First-principles data

* crystalline TaN/a-HfO2 interface, interfacial oxygen 4.5 nm⁻²: DFT-r2SCAN (remark: a learned potential made the glass; this method failed its lab check) effective work function (EWF) 5.518 eV
* ReRu on amorphous HfO2: r²SCAN with HSE06 band edges (remark: a learned potential made the glass; doubtful) p-type SBH 3.522 eV
* SiO2(100) [P4_12_12] grown on tetragonal InGaP2(100) [zincblende (110)]: r²SCAN+rVV10 with HSE06 band edges valence band step from the substrate to the film -3.19 eV, conduction band step from the substrate to the film 2.58 eV
* rhombohedral KHoS2(10-14) grown on zinc-blende ZnTe(110): r²SCAN+rVV10 interfacial work of separation 0.40 J m⁻², minimum interfacial distance 2.38 Å, interface dipole -1.16 eV
* In(101)/BN(0001) (layered boron nitride type): r²SCAN+rVV10 interface spacing 3.74 Å
* tetragonal InGaSb2(112) [zincblende (110)] grown on cubic AlSb(110): r²SCAN+rVV10 interfacial work of separation 1.36 J m⁻², minimum distance across the interface 2.65 Å, interface dipole -0.04 eV
* Cmme Pb2OClF(010) on C2/m Sb2AsS2(20-1): r²SCAN+rVV10 with HSE06 band edges valence band step from the substrate to the film -2.71 eV, conduction band step from the substrate to the film 0.02 eV
* crystalline Zr3NbC4/a-Al2O3 interface: DFT-r2SCAN (remark: a learned potential made the glass; this method failed its lab check) effective work function (EWF) 3.949 eV
* cubic CdTe(100) grown on trigonal Te(10-10): r²SCAN+rVV10 with HSE06 band edges (remark: this method missed its lab check) valence band step from the substrate to the film -0.12 eV, conduction band step from the substrate to the film 0.76 eV; vs experiment: the interface of Te with CdTe: valence band offset = 0.27 eV (in size, UPS)
* interface of In0.5Al0.1875Ga0.3125As with Al0.125Ga0.875As0.6875Sb0.3125 on In0.5Ga0.5As(001): HSE06 with spin–orbit coupling conduction band step from the first layer to the second layer 0.246 eV, valence band step from the second layer to the first layer -0.378 eV, calculated energy gap of the first layer 0.957 eV, calculated energy gap of the second layer 0.825 eV
* rhombohedral MoS2(0001) grown on rhombohedral YOF(0001): r²SCAN+rVV10 interfacial work of separation 0.27 J m⁻², minimum interfacial distance 3.01 Å, interface dipole 0.08 eV
* cubic CdTe(110) grown on tetragonal GeO2(100): r²SCAN+rVV10 interfacial work of separation 0.33 J m⁻², minimum interfacial distance 2.40 Å, interface dipole -0.77 eV